First-principles data

compound & system & functional & remark & result \\
\hline
β-Si3N4(0001) with 6.0 NH2 and 6.0 NH per nm² & Ni atom (in C3NiO3; bonded to 3 C, and to N of the surface) of the adsorbed product of the step Ni(CO)4 → Ni(CO)3* + CO, coverage 0.67 per nm² & r²SCAN ΔSCF on r²SCAN+rVV10 geometries & not checked against measurements; the product may have lower forms; less sure for a transition metal in a compound & nickel 2p3/2 core-electron binding energy shift (ΔCEBE) from Ni bonded to 4 C in gaseous Ni(CO)4 -3.09 eV; initial-state contribution to the nickel 2p3/2 chemical shift from nickel with 4 bonded carbon neighbours in Ni(CO)4 vapour -2.24 eV; Ni 2p3/2 BE shift due to final-state effects, referenced to Ni with 4 bonded C neighbors in Ni(CO)4 vapor -0.85 eV \\
bare NiSi(010), in the setting Pnma, whose b is the shortest axis & surface Ni atom (bonded to 4 Si, and to Zr of the adsorbate; 0.1 Å below the adsorbate-free surface's top heavy atom) beside intact adsorbed Zr(NMe2)4, coverage 0.44 per nm² & RPBE ΔSCF on r²SCAN+rVV10 geometries & its lab check passed, but had no case like this; the thin slab distorts; the surface is metastable, as it has a lower form; partly dissociated, with a bond stretched by over 18% & Ni 2p3/2 CLS relative to the substrate component -0.60 eV \\